When a Zn atom (bonded to 4 O; 3.47 Å from the defect) at interstitial H (charge +1; as a hydroxyl; nearest metals In at 2.5 Å, In at 2.7 Å, In at 2.7 Å, Zn at 2.7 Å and Ga at 2.7 Å) in amorphous InGaZnO4 generated with a cooling rate of 3 K/ps is calculated with DFT-r2SCAN (remark: such values missed their lab check; a learned potential made the glass), the ⁶⁷Zn quadrupolar coupling constant C_Q is 25.1 MHz and the EFG asymmetry parameter η is 0.71.

When a Zn atom (bonded to 4 O at 1.90 to 2.01 Å) in a-In–Ga–Zn–O with cation ratio In:Ga:Zn = 1:3:6 (pristine structure from quench run 2) is calculated with HSE06 on r²SCAN geometries (remark: such values missed their lab check; a learned potential made the glass), the ⁶⁷Zn quadrupolar coupling constant C_Q is 18.4 MHz.

When a Zn atom (neighbours O at 1.91, 1.96 and 2.02 Å; H at 1.65 Å; nearest metal Zn at 3.01 Å; 1.65 Å from the defect) at an O vacancy holding two H (charge 0; as two H on metals; the missing O was bonded to 4 Zn; nearest metals Zn at 1.9 Å, Zn at 2.0 Å, Zn at 2.1 Å, Zn at 2.1 Å and Zn at 3.7 Å) in amorphous In-Ga-Zn oxide (In:Ga:Zn = 1:1:4) is calculated with LAK on r²SCAN geometries (remark: such values missed their lab check; a learned potential made the glass; includes a lasting rearrangement of the glass), the ⁶⁷Zn quadrupolar coupling constant C_Q is -13.4 MHz and the EFG asymmetry parameter η is 0.32.

When a Zn atom (bonded to 4 O; 3.95 Å from the defect) at an O vacancy (charge 0; the missing O was bonded to 1 In, 1 Ga and 2 Zn; nearest metals Zn at 1.6 Å, In at 1.9 Å, Zn at 2.3 Å, Ga at 2.5 Å and Zn at 3.2 Å) in a-In–Ga–Zn–O with cation ratio In:Ga:Zn = 1:1:2 is calculated with DFT-r2SCAN (remark: such values missed their lab check; a learned potential made the glass; it may ionize in a larger cell; includes a lasting rearrangement of the glass), the ⁶⁷Zn quadrupolar coupling constant C_Q is 33.9 MHz and the EFG asymmetry parameter η is 0.89.

We ran HSE06 on r²SCAN geometries on a Zn atom (bonded to 5 O; 3.82 Å from the defect) at interstitial H (charge +1; as a hydroxyl; nearest metals Zn at 2.3 Å, Zn at 2.4 Å, Zn at 2.4 Å, Zn at 2.5 Å and Zn at 2.9 Å) in amorphous In-Zn oxide (In:Zn = 1:5) (remark: such values missed their lab check; a learned potential made the glass; includes a lasting rearrangement of the glass; the sign means little, as η is near 1) and found that its ⁶⁷Zn quadrupolar coupling constant C_Q is 16.7 MHz.

When a Zn atom (bonded to 4 O at 1.92 to 2.07 Å) in a-In–Ga–Zn–O with cation ratio In:Ga:Zn = 2:1:2 (pristine structure from quench run 1) is calculated with DFT-r2SCAN (remark: such values missed their lab check; a learned potential made the glass), the ⁶⁷Zn quadrupolar coupling constant C_Q is -22.7 MHz and the EFG asymmetry parameter η is 0.36.

When a Zn atom (bonded to 4 O; 3.85 Å from the defect) at interstitial H (charge -1; as a hydroxyl; nearest metals Zn at 2.3 Å, Zn at 2.3 Å, Zn at 2.4 Å, Zn at 2.5 Å and Zn at 2.7 Å) in amorphous In-Zn mixed oxide with a molar In-to-Zn ratio of 1:3 is calculated with HSE06 on r²SCAN geometries (remark: such values missed their lab check; a learned potential made the glass; it may ionize in a larger cell; metals trap two of the electrons, and in HSE06 such forms are almost never as stable as charge +1; includes a lasting rearrangement of the glass), the ⁶⁷Zn quadrupolar coupling constant C_Q is 18.6 MHz.

When a Zn atom (bonded to 4 O; 2.56 Å from the defect) at interstitial H (charge +1; as a hydroxyl; nearest metals Zn at 2.2 Å, Zn at 2.6 Å, In at 2.6 Å, In at 2.7 Å and In at 2.8 Å) in a-In–Ga–Zn–O with cation ratio In:Ga:Zn = 4:2:3 is calculated with HSE06 on r²SCAN geometries (remark: such values missed their lab check; a learned potential made the glass), the ⁶⁷Zn quadrupolar coupling constant C_Q is 19.9 MHz.

When a Zn atom (bonded to 4 O; 2.65 Å from the defect) at interstitial H (charge -1; as H on metal; nearest metals Zn at 1.6 Å, In at 1.9 Å, Zn at 2.7 Å, Zn at 2.8 Å and Zn at 2.8 Å) in amorphous In-Zn mixed oxide with a molar In-to-Zn ratio of 1:2 is calculated with DFT-r2SCAN (remark: such values missed their lab check; a learned potential made the glass; the structure isn't a minimum in HSE06; usually not the lowest form at this charge), the ⁶⁷Zn quadrupolar coupling constant C_Q is 16.6 MHz and the EFG asymmetry parameter η is 0.11.

We ran HSE06 on r²SCAN geometries on a Zn atom (bonded to 4 O; 3.42 Å from the defect) at interstitial H (charge -1; as H on metal; nearest metals Ga at 1.6 Å, Zn at 1.8 Å, Zn at 2.8 Å, Ga at 2.9 Å and Ga at 2.9 Å) in amorphous Ga-Zn mixed oxide with a molar Ga-to-Zn ratio of 1:2 (remark: such values missed their lab check; a learned potential made the glass; usually not the lowest form at this charge) and found that its ⁶⁷Zn quadrupolar coupling constant C_Q is -16.9 MHz.

We ran HSE06 on r²SCAN geometries on a Zn atom (bonded to 4 O; 3.55 Å from the defect) at interstitial H (charge -1; as H on metal; nearest metals Zn at 1.7 Å, Zn at 1.8 Å, In at 2.8 Å, Zn at 2.9 Å and Zn at 3.1 Å) in amorphous In-Zn mixed oxide with a molar In-to-Zn ratio of 1:1 (remark: such values missed their lab check; a learned potential made the glass; usually not the lowest form at this charge) and found that its ⁶⁷Zn quadrupolar coupling constant C_Q is 43.3 MHz.

When a Zn atom (bonded to 4 O; 2.74 Å from the defect) at an O vacancy (charge +2; the missing O was bonded to 1 Ga and 2 Zn; nearest metals Zn at 2.3 Å, Zn at 2.6 Å, Zn at 2.7 Å, Zn at 2.7 Å and Ga at 3.1 Å) in amorphous Ga-Zn mixed oxide with a molar Ga-to-Zn ratio of 1:5 is calculated with HSE06 on r²SCAN geometries (remark: such values missed their lab check; a learned potential made the glass; includes a lasting rearrangement of the glass), the ⁶⁷Zn quadrupolar coupling constant C_Q is 16.8 MHz.

When a Zn atom (bonded to 5 O; 3.55 Å from the defect) at interstitial H (charge -1; as H on metal; nearest metals In at 1.8 Å, Zn at 1.9 Å, Zn at 1.9 Å, Zn at 2.3 Å and Ga at 3.2 Å) in a-In–Ga–Zn–O with cation ratio In:Ga:Zn = 2:1:1 is calculated with HSE06 on r²SCAN geometries (remark: such values missed their lab check; a learned potential made the glass; usually not the lowest form at this charge), the ⁶⁷Zn quadrupolar coupling constant C_Q is -25.3 MHz.

We ran LAK on r²SCAN geometries on a Zn atom (bonded to 4 O; 2.57 Å from the defect) at an O vacancy holding two H (charge +2; as one H on metal and a hydroxyl; the missing O was bonded to 3 In; nearest metals In at 1.8 Å, In at 2.5 Å, In at 2.7 Å, Zn at 3.3 Å and In at 3.5 Å) in a-In–Ga–Zn–O with cation ratio In:Ga:Zn = 3:1:1 (remark: such values missed their lab check; a learned potential made the glass) and found that its ⁶⁷Zn quadrupolar coupling constant C_Q is 20.7 MHz.

We ran HSE06 on r²SCAN geometries on a Zn atom (bonded to 4 O; 3.18 Å from the defect) at an O vacancy (charge +2; the missing O was bonded to 3 In; nearest metals In at 2.4 Å, In at 2.6 Å, In at 2.9 Å, In at 2.9 Å and Zn at 3.2 Å) in a-In–Ga–Zn–O with cation ratio In:Ga:Zn = 10:1:1 (remark: such values missed their lab check; a learned potential made the glass) and found that its ⁶⁷Zn quadrupolar coupling constant C_Q is -22.1 MHz.

We ran LAK on r²SCAN geometries on a Zn atom (bonded to 4 O at 1.93 to 2.06 Å) in amorphous In-Ga-Zn oxide (In:Ga:Zn = 2:2:1) (defect-free, quenched sample 2) (remark: such values missed their lab check; a learned potential made the glass) and found that its ⁶⁷Zn quadrupolar coupling constant C_Q is -12.3 MHz.

We ran DFT-r2SCAN on a Zn atom (bonded to 4 O; 3.70 Å from the defect) at an O vacancy (charge +2; the missing O was bonded to 1 In, 1 Ga and 2 Zn; nearest metals Ga at 1.9 Å, In at 2.4 Å, Zn at 2.4 Å, Zn at 2.9 Å and Zn at 3.0 Å) in a-In–Ga–Zn–O with cation ratio In:Ga:Zn = 3:1:2 (remark: such values missed their lab check; a learned potential made the glass; includes a lasting rearrangement of the glass) and found that its ⁶⁷Zn quadrupolar coupling constant C_Q is 17.0 MHz and its EFG asymmetry parameter η is 0.62.

When a Zn atom (bonded to 4 O at 1.92 to 2.00 Å) in amorphous In-Ga-Zn oxide (In:Ga:Zn = 5:1:3) (defect-free, quenched sample 2) is calculated with HSE06 on r²SCAN geometries (remark: such values missed their lab check; a learned potential made the glass; the sign means little, as η is near 1), the ⁶⁷Zn quadrupolar coupling constant C_Q is 19.3 MHz.